{"formula": "Ta2TiSi3C6", "sg": "P3m1, no. 156", "case": "[0001], [11-20] shear strain component = +3.6%", "xc": "PBEsol+DMFT", "largest lasting moment of a d shell in the paramagnet [μB]": 0.075, "largest instantaneous moment of a d shell [μB]": 1.466, "mass enhancement of the quasiparticles": 1.021}
{"formula": "Mo3Ag", "sg": "Pm-3n, no. 223", "xc": "PBEsol+DMFT", "largest lasting moment of a d shell in the paramagnet [μB]": 0.098, "largest instantaneous moment of a d shell [μB]": 1.781, "mass enhancement of the quasiparticles": 1.121}
{"formula": "NiCuAs2", "sg": "P-3m1, no. 164", "xc": "PBEsol+DMFT", "largest lasting moment of a d shell in the paramagnet [μB]": 0.040, "largest instantaneous moment of a d shell [μB]": 1.002, "mass enhancement of the quasiparticles": 1.080}
{"formula": "full-Heusler MnRu2Sb", "xc": "PBEsol+DMFT", "largest lasting moment of a d shell in the paramagnet [μB]": 3.701, "largest instantaneous moment of a d shell [μB]": 3.835}
{"formula": "TiHfCN", "sg": "I-4m2, no. 119", "xc": "PBEsol+DMFT", "largest lasting moment of a d shell in the paramagnet [μB]": 0.072, "largest instantaneous moment of a d shell [μB]": 1.482, "mass enhancement of the quasiparticles": 1.106}
{"formula": "TiO", "sg": "P-6m2, no. 187", "xc": "PBEsol+DMFT", "largest lasting moment of a d shell in the paramagnet [μB]": 0.000, "largest instantaneous moment of a d shell [μB]": 1.450}
{"formula": "Al2Co3RhNi2", "sg": "Fmmm, no. 69", "xc": "PBEsol+DMFT", "largest lasting moment of a d shell in the paramagnet [μB]": 0.927, "largest instantaneous moment of a d shell [μB]": 1.615, "mass enhancement of the quasiparticles": 2.228}
{"formula": "C15b MgLaNi4", "xc": "PBEsol+DMFT", "largest lasting moment of a d shell in the paramagnet [μB]": 0.129, "largest instantaneous moment of a d shell [μB]": 1.000, "mass enhancement of the quasiparticles": 1.626}
{"formula": "Ti2VSi2Ge", "sg": "Cmmm, no. 65", "xc": "PBEsol+DMFT", "largest lasting moment of a d shell in the paramagnet [μB]": 0.260, "largest instantaneous moment of a d shell [μB]": 1.843, "mass enhancement of the quasiparticles": 1.207}
{"formula": "Ir4NiSi2", "sg": "R-3m, no. 166", "case": "+4.5% (0001) biaxial strain", "xc": "PBEsol+DMFT", "largest lasting moment of a d shell in the paramagnet [μB]": 0.254, "largest instantaneous moment of a d shell [μB]": 1.050, "mass enhancement of the quasiparticles": 1.293}
{"formula": "SrNiZnGe2", "sg": "I4mm", "xc": "PBEsol+DMFT", "largest lasting moment of a d shell in the paramagnet [μB]": 0.019, "largest instantaneous moment of a d shell [μB]": 0.957, "mass enhancement of the quasiparticles": 1.078}
{"formula": "Ti3Ir2NiAl3", "sg": "P-62m, no. 189", "xc": "PBEsol+DMFT", "largest lasting moment of a d shell in the paramagnet [μB]": 0.016, "largest instantaneous moment of a d shell [μB]": 1.574, "mass enhancement of the quasiparticles": 1.123}